First-principles data

rhodochrosite (MnCO3) [R-3c], -0.5% biaxial strain in the (10-10) plane; LDA+U; electron band mass 1.23 m_e
ordered Sc0.125Al0.875N [No. 8], [100]–[001] shear strain: +1.5%; DFT (PBEsol); electron band mass 0.31 m_e
ordered In0.4Al0.6As [No. 160], biaxial ε_∥ = -4.5%, (0001) plane; DFT (PBEsol) (remark: doubtful); electron band mass 0.06 m_e
In3GaP4 [Pmm2], -1.5% biaxial strain in the (001) plane; PBE+D3(BJ); electron band mass 0.07 m_e